Calculated properties

WAl₄ [Cm] was studied in PBEsol, where its DOS near E_F (about ±0.4 eV) equals 0.336 states/eV per atom.